{"compound": "CuZnW2O8", "space_group": "P1", "system": "at 300 K", "method": "r2SCAN meta-GGA", "50% thermal conductivity accumulation frequency at 100 nm grain size [cm^-1]": 68, "90% thermal conductivity accumulation frequency at 100 nm grain size [cm^-1]": 313}
{"compound": "ScMoO4", "space_group": "Pbcn", "method": "r2SCAN+U", "ΔE_hull [meV atom⁻¹]": 37, "volumetric mass density [g/cm³]": 4.92}
{"compound": "alpha-AuSe", "system": "free holes", "method": "HSE06 + SOC", "thermoelectric power at 600 K and a carrier density of 1e+18 cm⁻³ [μV/K]": -22, "thermoelectric power at 600 K and a carrier density of 1e+19 cm⁻³ [μV/K]": -22, "thermoelectric power at 600 K and a carrier density of 1e+20 cm⁻³ [μV/K]": -16, "thermoelectric power at 600 K and a carrier density of 1e+21 cm⁻³ [μV/K]": 31}
{"compound": "Sr2ZnO3", "space_group": "C2/c", "system": "at 300 K", "method": "r2SCAN meta-GGA", "50% thermal conductivity accumulation frequency at 100 nm grain size [cm^-1]": 61, "90% thermal conductivity accumulation frequency at 100 nm grain size [cm^-1]": 196}
{"compound": "Nb5AlP2", "space_group": "I4/mcm", "method": "r2SCAN meta-GGA", "electron-phonon resistivity at 300 K [μΩ-cm]": 34}
{"compound": "La4Cu4O4Se3S", "space_group": "P4mm", "method": "r2SCAN meta-GGA", "remark": "signs depend on the cell's orientation", "51 component of the linear electro-optic tensor r [pm/V]": -0.59, "33 component of the linear electro-optic tensor r [pm/V]": -0.32, "13 component of the linear electro-optic tensor r [pm/V]": -0.01}
{"compound": "Bi2MgHfO6", "space_group": "R3", "system": "at 300 K", "method": "r2SCAN meta-GGA", "median free path of the heat carriers [nm]": 40, "thermal-conductivity-weighted median phonon group velocity [km/s]": 2.4, "median lifetime of heat-carrying phonons [ps]": 14}
{"compound": "rhombohedral LaOF", "space_group": "R-3m", "method": "r2SCAN meta-GGA", "first moment of the normalized lanthanum partial phonon density of states [cm^-1]": 145, "first moment of the normalized oxygen partial phonon density of states [cm^-1]": 363, "first moment of the normalized fluorine partial phonon density of states [cm^-1]": 250}